DFT results

rVV10 run on Cd4SnTe5 (space group Immm, No. 71) (remark: doubtful: it includes the strain energy of another functional's geometry) finished: formation energy = -0.3 eV/atom
WC run on FeGa2Te4 (space group P-42m, No. 111), -3.6% strain along [001], no Poisson relaxation (remark: not the ground state) finished: DOS within ~0.2 eV of E_F = 0.348 states/eV per atom, spin polarisation of the electronic states near the Fermi level = -72.68 %, maximum atom-resolved spin moment = 3.023 μ_B
LDA run on Co3Al2Ga (space group P-3m1, No. 164) (remark: doubtful: it includes the strain energy of another functional's geometry) finished: formation energy = -0.6 eV/atom
GGA-PBEsol run on ScBi2SbS6 (space group P1, No. 1), uniaxial [001] strain of -1.2% finished: static dielectric constant = 35
PET-OMat-S (machine-learned potential) run on CoPdNi2 (space group P4/mmm, No. 123) finished: B_0 = 170 GPa
PET-OMat-S (machine-learned potential) run on Y2ZrP3 (space group I4/mmm, No. 139), ε_biax = -0.5% in the (001) plane (remark: without LO-TO splitting) finished: highest phonon wavenumber at q = 0 (without LO–TO splitting) = 321 1/cm
GGA-PBEsol run on BaSrTa2O6 (space group P4/mmm, No. 123) finished: room-temperature resistivity = 9 μΩ·cm
DD-PBE0 run on GaAlB2N4 (space group Amm2, No. 38), ε_biax = -1.6% in the (001) plane finished: computed bandgap energy = 4.6 eV
GGA-PBEsol run on Hf2VMoGa2 (space group P-4m2, No. 115) finished: volume = 17 Å^3/atom
PET-MAD-S 1.6 (machine-learned potential) run on Ga5N2P3 (space group R3m) finished: formation energy = -0.3 eV/atom
HSE06 run on Ta2GaC (space group R3m, No. 160) finished: DOS within ~0.2 eV of E_F = 0.291 states/eV per atom, average Fermi velocity = 6.536 10⁵ m/s
optB88-vdW run on AgSn2Sb3 (space group Cc) (remark: doubtful: it includes the strain energy of another functional's geometry) finished: formation energy = 0.1 eV/atom